transition-state theory on ωB97M-V//r²SCAN+rVV10 gives the reaction [C5H7O2]* + HfCl4 → Cl* + [C5H7O2]HfCl3* at a full inhibitor layer of acetylacetone (enol) (bound by Hacac + OH* → C5H7O2* + H2O; 2.0 per nm²) on amorphous TiO2 surface with an OH density of 4.1 nm⁻² (1.46 nm² surface unit cell, gas-phase pressure of 10 Pa) (remark: not checked against measurements; a higher saddle may lie on the way; one patch of a glass that a learned potential made; with estimated vibrations) a log10 of the first-order rate constant for reaction of the adsorbed species, in s⁻¹, at 250 °C of 0.7.

transition-state theory on HSE06-D3(BJ)//r²SCAN+rVV10 predicts that the reaction O-H* + MoO2Cl2 → O-MoO2Cl* + HCl at a full inhibitor layer of hexamethyldisilazane (bound by SiMe3(NHSiMe3) + H* → SiC3H9* + SiC3H11N; 2.7 per nm²) on amorphous Al2O3 surface with an OH density of 7.2 nm⁻² (1.11 nm² surface unit cell, gas-phase pressure of 10 Pa) (remark: not checked against measurements; from a constrained structure, not a true saddle; one patch of a glass that a learned potential made; the products lie above the transition state; the slab has a lower form; with estimated vibrations) has an Arrhenius Ea of the reaction from the adsorbed state at 400 °C of 0.49 eV, a log10 of the first-order rate constant for reaction of the adsorbed species, in s⁻¹, at 400 °C of 9.5 and a log10 of the reactive uptake coefficient at 400 °C of -3.8.

PBE0-D3(BJ) on a saddle from the learned potential OrbMol-v2 predicts that the gas-phase reaction MoOF4 + Si(NH2)3 → MoF4 + Si(O)(NH2)3 (second reactant: a molecular model of a K centre, which is a threefold Si with an unpaired electron; surface modeled: silicon nitride) (remark: not checked against measurements; DFT didn't confirm this saddle) has a transition-state electronic energy relative to the separated reactants (doublet path, step 2 of 2) of 94.3 kJ/mol.

HSE06 on r²SCAN+rVV10 geometries predicts that 2H-MoSe2:Nb (P63/mmc, 12.5% Mo-site substitution, [Nb] = 2.0×10²¹ cm⁻³) (layered bulk crystal, periodic neutral dopants, pristine r2SCAN+rVV10 cell, no SOC) (remark: this method missed its lab check) has a calculated energy gap change of the dopant-free host with an equal number of holes in a homogeneous neutralizing background of -0.051 eV.

PBE0-D3(BJ) gives the gas-phase reaction InH2(OSiMe3) → InH + SiMe3(OH) (remark: not checked against measurements) a HTS − H_reactants at 298 K, single step of 175.2 kJ/mol and a ΔS^‡ for one step at 298 K, 1 bar of 9 J/(mol K).

rev-vdW-DF2//r²SCAN+rVV10 predicts that the reaction [C2H3O2]* + Hf(NEtMe)4 → NEtMe* + [C2H3O2]Hf(NEtMe)3 (Hf(NEtMe)4 = tetrakis(ethylmethylamido)hafnium) at a full inhibitor layer of acetic acid (bound by AcOH + NH2* → C2H3O2* + NH3; 4.3 per nm²), less one molecule per cell, on a-Si3N4 slab terminated by NH2 (4.3 nm⁻²) and NH (4.3 nm⁻²) (surface cell area 1.16 nm²) (remark: not checked against measurements; from a constrained structure, not a true saddle; its edge-sharing tetrahedra may be unusually reactive; one patch of a glass that a learned potential made; the slab has a lower form) has a TS energy relative to separated reactants of 1.14 eV.

r²SCAN gives an In atom (neighbours O at 2.02, 2.10, 2.10 and 2.16 Å; nearest metal In at 3.34 Å; 4.11 Å from the defect) at an O vacancy (charge +1; the missing O was bonded to 3 In and 1 Ga; nearest metals In at 1.6 Å, Ga at 2.0 Å, In at 2.5 Å, In at 2.7 Å and Zn at 3.3 Å) in amorphous oxide with a metal composition of In:Ga:Zn = 3:2:1 (remark: a learned potential made the glass; it may ionize in a larger cell; this form is never the stable one in HSE06) a s-channel spin population in the atom's projector augmented-wave sphere of 0.016 electrons, an atomic p spin population (PAW sphere) of 0.002 electrons and a d-orbital spin population in the atom's PAW sphere of 0.000 electrons.

PBEsol on r²SCAN+rVV10 geometries predicts that the Pt(001)/w-Al0.67Sc0.33N(0001)/Pt(001) capacitor in short circuit (single-domain ordered-alloy slab with 8 cation planes, minority cations forming zigzag chains, fcc platinum strained to fit the slab, atomically abrupt interfaces) (remark: not checked against measurements; the electrode is strained by up to 5.8%) has an Ez in the film (+z along the out-of-plane polarization) of 1.1 MV/cm.

harmonic transition-state theory on optB88-vdW//rev-vdW-DF2 predicts that the surface reaction CH3CH_ads → CH2CH_ads + H_ads on tetragonal MoSi2(110) terminated by both Mo and Si atoms (remark: the same calculation in rev-vdW-DF2 missed its lab check on barriers) has a lg(k_fwd/s⁻¹) at 200 °C of 6.9, a lg(k_fwd/s⁻¹) at 300 °C of 7.9, a lg(k_fwd/s⁻¹) at 400 °C of 8.6 and a log10 of the reverse rate coefficient in s⁻¹ per surface site at 300 °C, for unit coverages of the reacting species of 8.2.

r²SCAN on HSE06 geometries predicts that Ge on Si's site next to N on O's site in alpha-quartz SiO2 in P3221 (charge +1, spin 1, about C1 symmetry, nucleus: O with 1 Si at 1.63 Å and 1 Ge at 1.70 Å, 2.89 Å from the atom with the most spin) (remark: in a test radical the isotropic part was over 25% off the all-electron value) has a ¹⁷O Fermi contact term of -0.04 MHz and a ¹⁷O anisotropic HFCC A_aniso (A∥ = A_iso + 2A_aniso) of -2.29 MHz.

a mean-field microkinetic model on r²SCAN+rVV10//rev-vdW-DF2 (worse than guessing on published processes) predicts that thermal ALD of Ru on Ru(0001) from Ru(2,3-dimethylbutadiene)(CO)3, followed by O3 (doses: 10 Pa for 2 s then 100 Pa for 10 s, with 5 s purges, dmbd: 2,3-dimethylbutadiene) (remark: this model missed its lab check; the model has no sink for the precursor's carbon, so any that stays limits growth; no growth of Ru, with solid RuO2 favoured; that may be false, as this functional puts deposition too far uphill) has a net GPC (Ru, 100 °C) of 0.00 atoms/nm².

r²SCAN+rVV10 predicts that the reaction SiCl4(g) → SiCl3* + Cl* (dissociative adsorption) at the two atoms of one dimer (bare Si and bare Si) on otherwise Cl-passivated Si(001)-(2 × 1) surface (cell area 2.36 nm²) has a transition-state shift in the cell's outward dipole with respect to the surface before the reaction step of 0.16 e Å, a Hirshfeld partial charge of the reacting Cl at the TS of 0.05 e and a change in the cell's outward dipole (with the products adsorbed, from the surface before the step) of -0.05 e Å.

r²SCAN+rVV10 gives benzotriazole adsorbed on Co(0001), with a full layer of H in fcc hollows (molecularly adsorbed at 1.19 per nm²) a deformation energy of the substrate of 0.00 eV, an adsorbate preparation energy of 0.00 eV, an adsorbate-surface interaction energy relative to the deformed fragments of -0.71 eV and a dispersion component of the adsorption energy from the nonlocal correlation functional of -0.52 eV.

optB88-vdW//r²SCAN+rVV10 gives Mo(CO)6 adsorbed on a full inhibitor layer of butylphosphonic acid (bound by BuPO3H2 → PC4H10O3* + ½ H2; 5.9 per nm²), less one molecule per cell, on clean molybdenum (110) surface (surface cell area 1.54 nm²) (remark: not checked against measurements; the reference layer relaxed to a lower form) an energy of molecular adsorption, with negative values meaning bound of -0.59 eV.

one-shot HSE06 on r²SCAN+rVV10 orbitals and geometries predicts that a free-standing (100) film of 6 cation layers cut from polar orthorhombic (Pca21) HfO2 (polar axis c, with 2 HCl taken up on each face per 25 Å² cell) (remark: this method missed its lab check; sensitive to the arrangement of H; the k-mesh can miss a band edge) has an ionisation energy I from bulk Ev (mean of top and bottom faces) of 9.56 eV.

RPBE//rev-vdW-DF2 predicts that CH2CH(a) → CH2(a) + CH(a) at the Si-terminated Mo5Si3(110) surface has an activation energy from the adsorbed reactant of 0.97 eV.

ωB97M-V//ωB97X-D3(BJ) gives the electron-induced ion-pair dissociation of gaseous GaCl2(PH3) into PH3⁺ and GaCl2⁻ (remark: not checked against measurements) a thermochemical reaction threshold ΔE(0 K) of 7.14 eV.

HSE predicts that a nearest-neighbor N_Se–N_Se pair on opposite sides of a free-standing 2H-WSe2 monolayer (remark: not checked against measurements) has a defect formation energy in the neutral charge state, with chemical potentials set by N2 gas and solid Se of 3.05 eV.

HSE06 ΔSCF on r²SCAN+rVV10 geometries predicts that a surface Ga atom (bonded to 3 O, and to C of the adsorbate; 1.8 Å below the adsorbate-free surface's top heavy atom) beside intact adsorbed C2H4 on clean a-InGaZnO4 slab (adsorbed at a surface density of 0.86 × 10¹⁴ per cm²) (remark: its lab check passed, but had no case like this; one small patch, and a learned potential made the glass; a bond of the surface opens) has a Ga 2p3/2 binding energy shift relative to the substrate peak of -0.39 eV.

CCSD(T)//ωB97X-D3(BJ) predicts that the reaction C2H5Cl(g) + e⁻ → CH3CHCl⁺(g) + H⁻(g) + e⁻ (parent molecule: chloroethane) (remark: not checked against measurements) has a thermochemical reaction threshold ΔE(0 K) of 11.26 eV.

HSE predicts that a Si monovacancy in 4H-SiC (at the k site of Si, total magnetic moment 2 μ_B for q = -2 and 1 μ_B for q = -3) (remark: such energies were too low in their lab check) has a photon energy of vertical emission on electron capture at charge -2, if radiative of 0.13 eV, a vertical defect-to-conduction-band transition energy, initial charge -3 of 0.79 eV, a vertical emission energy for radiative capture of a hole by the defect in charge state -3 of 2.35 eV and a vertical valence-band-to-defect transition energy, initial charge -2 of 3.01 eV.

ωB97X-D3(BJ) predicts that gaseous Si(CF3)2⁻ (doublet, anion of: bis(trifluoromethyl)silicon) has a Hirshfeld atomic charge of Si of -0.26 e, a Hirshfeld charge on each trifluoromethyl ligand of -0.37 e, a Hirshfeld ρs(Si) of 0.80 and a Hirshfeld spin population on each trifluoromethyl ligand of 0.10.

TASK gives a ZrO2/SiO2 bilayer on Si(001) (interface 4, the lower (001) face of Si against SiO2) (remark: one small model of the interface; the same calculation in HSE06 missed its lab check) a VBO, Si relative to a-SiO2, Ev(Si) − Ev(a-SiO2) of 3.56 eV and a conduction band edge offset between Si and amorphous SiO2 (positive when the Si edge is lower) of 3.93 eV.

r²SCAN gives diffusion of interstitial Ag in ZrN in Fm-3m (remark: not checked against measurements) a barrier to long-range 3D migration of 1.40 eV, a highest saddle-point energy along the Ag diffusion path relative to bulk Ag of 11.72 eV, an energy cost of the true interstitial over the most stable form, where it replaces a host atom on its site of 0.87 eV and an interstitial migration energy Em along a path that never takes a substitutional site of 0.53 eV.

GGA-PBEsol gives cation-codoped polar orthorhombic HfO2 containing Ca (6.25% of cation sites) and Mo (6.25% of cation sites) (zero stress, single Hf28Ca2Mo2O64 SQS, homogeneous polarization switching via Pbcm, O ions crossing the cation planes) (remark: not checked against measurements) an energy barrier for polarization reversal of 146.1 meV per formula unit, a ΔE(reversed − initial), same dopant site occupancy of 2.3 meV per formula unit and a spontaneous polarisation along c, taken as half the switched charge of 68.0 μC cm⁻².

RPBE//rev-vdW-DF2 predicts that the loss of one O atom from adsorbed CH3CO to the Ir(211) surface, leaving CH3C* and O* (remark: not checked against measurements) has a reaction energy with each species adsorbed separately of -0.18 eV.

r²SCAN predicts that interstitial-type O defect near the boundary of non-crystalline HfO2 on non-crystalline InGaZn4O7 (3.3 Å into the amorphous InGaZn4O7 from interface 1, bonded to 1 O + 2 Zn at charge 0, bonded to 1 Hf + 3 Zn at charge -2) (remark: one site in one model; a metastable level in HSE06; the glass itself may hold the carrier; includes a wider rearrangement of the stack; the defect moves or rebonds away from this site; its depth differs with its charge; the same calculation in HSE06 missed its lab check) has an ε(0/-1) − E_VBM, a-InGaZn4O7 of 0.53 eV.

GGA-PBEsol gives the band of the Si-H stretch of SiH bonded to two Ge and Si (one mode per cell) at the reacting site after the step GeH4(g) → GeH3* + H* (at the two atoms of one dimer (bare Si and bare Si)) on clean Si0.5Ge0.5(001)-2×1 (2.5 nm² surface cell) (remark: the product may have lower forms) a harmonic vibrational frequency of 2087 cm⁻¹.

PBE0-D4//rev-vdW-DF2 predicts that solid Ru(C9H12)(acac)2 (C9H12 has SMILES C1=CC2CC=CC(C1)C2) (molecular solid, P-1, 2 f.u. per primitive cell) (remark: the same calculation in rev-vdW-DF2 missed its lab check on differences between like compounds) has a sublimation energy excluding zero-point and thermal contributions of 118.8 kJ/mol, a Δ_subH at 298 K (approximated by static Δ_subE − 2RT) of 113.8 kJ/mol and a D4 term of the sublimation energy excluding zero-point and thermal effects of 134.9 kJ/mol.

harmonic transition-state theory on RPBE//rev-vdW-DF2 predicts that the reaction Ti(CH3CH(CH3)O)2* → Ti(CH3CH(CH3)O)(CH3C(CH3)O)* + H* on Si-terminated C49-TiSi2(021) (axes a < c < b) (remark: the surface itself rearranges; the barrier may be too low, as DFT didn't follow the whole path; the saddle is mainly another motion than the bond's breaking) has a lg(k_fwd/s⁻¹) at 200 °C of -1.2, a lg(k_fwd/s⁻¹) at 300 °C of 1.2, a lg(k_fwd/s⁻¹) at 400 °C of 2.8 and a log10 of the reverse rate coefficient in s⁻¹ per surface site at 300 °C, for unit coverages of the reacting species of -1.6.

r²SCAN with semicore states gives an O atom (bonded to 4 Zn at 1.95 to 2.07 Å) in amorphous Ga-Zn-O with Ga:Zn = 1:5 (defect-free quenched configuration #1) (remark: such values missed their lab check; a learned potential made the glass) a ¹⁷O quadrupole coupling constant (C_Q) of -1.66 MHz.

r²SCAN ΔSCF on HSE06 geometries predicts that an O atom (bonded to 2 Hf at 2.08 Å and 1 La at 2.57 Å; 0.3 Å into the amorphous La2O3 from the interface) in a stack of a-La2O3/a-HfO2 stack (remark: atoms' shifts narrowly missed their lab check; one small model of the interface) has an O 1s chemical shift from the average binding energy in the bulk-like region of the amorphous La2O3 of 0.97 eV.